DFT results

HSE06 run on MoN (P63/mmc), [0001]–[11-20] shear strain: +3% finished: mean density of states in a window of roughly ±0.2 eV centred on E_F = 0.277 states/eV per atom, strain energy E_s = 7.495 meV per atom, shear stress = 8.066 GPa
r²SCAN+D3(BJ) run on GaTi2N MAX phase finished: mean density of states in a window of roughly ±0.2 eV centred on E_F = 0.388 states/eV per atom
LDA run on hexagonal WN (P-6m2), under uniaxial strain of +1.5% in the [0001] direction finished: mean density of states in a window of roughly ±0.2 eV centred on E_F = 0.499 states/eV per atom, mean Fermi velocity ⟨v_F⟩ = 7.333 10⁵ m/s, strain energy E_s = 3.544 meV per atom, uniaxial tensile stress (negative in compression) = 8.006 GPa
vdW-DF2 run on ZnAg2La4Mg (R-3m), lattice fixed to that of MgSc4Ag2Zn finished: mean density of states in a window of roughly ±0.2 eV centred on E_F = 0.963 states/eV per atom
HISS run on Ca3ZnO (Pm-3m) finished: mean density of states in a window of roughly ±0.2 eV centred on E_F = 0.408 states/eV per atom
WC run on Al7Ti3 (C2/m), -3.6% (001) biaxial strain finished: mean density of states in a window of roughly ±0.2 eV centred on E_F = 0.466 states/eV per atom
vdW-DF3-opt1 run on CuAu2Pd5 (I4/mmm), under uniaxial strain of +2.25% in the [100] direction finished: mean density of states in a window of roughly ±0.2 eV centred on E_F = 1.064 states/eV per atom
HSE06 run on Cu3Pt (Pmm2) finished: mean density of states in a window of roughly ±0.2 eV centred on E_F = 0.219 states/eV per atom
HSE12s run on Fe5Pt4Ni (P4/mmm), -1.5% uniaxial strain along [001] finished: mean density of states in a window of roughly ±0.2 eV centred on E_F = 0.402 states/eV per atom, electron spin polarization in an energy window around E_F = -48.71 %, largest local spin magnetic moment μ_spin = 3.563 μ_B
PBEsol run on Cu2Rh5 (Immm), under uniaxial strain of -1.2% in the [001] direction (remark: doubtful: the average over energy may be far from the value at the Fermi level itself, and can even change the other way) finished: mean density of states in a window of roughly ±0.2 eV centred on E_F = 1.289 states/eV per atom
r²SCAN+rVV10 run on hcp Cr finished: mean density of states in a window of roughly ±0.2 eV centred on E_F = 1.244 states/eV per atom, mean Fermi velocity ⟨v_F⟩ = 3.666 10⁵ m/s, energy relative to the body-centred cubic (bcc) structure = 471.9 meV per atom
HSE12s+SOC run on Au3Sr4Sb (I4/mmm), +1% (001) biaxial strain finished: mean density of states in a window of roughly ±0.2 eV centred on E_F = 0.434 states/eV per atom, strain energy E_s = 1.631 meV per atom, mean biaxial stress (tension positive) = 0.804 GPa